DFT results

According to GFN1-xTB (tight binding), Al3Ga4As6P (space group I-4m2) has an average volume per atom of 23 A^3/atom.

At the MACE-MPA-0 (machine-learned potential) level, ordered Si0.5Sn0.5 (space group P3m1) (+1.5% biaxial strain in the (0001) plane) shows an average volume per atom of 28 A^3/atom.

According to DFT (r2SCAN), Zr2N (space group P4_2/mnm) has an average volume per atom of 16 A^3/atom.

At the MACE-MPA-0 (machine-learned potential) level, MgCaAsI (space group Pmm2) shows an average volume per atom of 37 A^3/atom.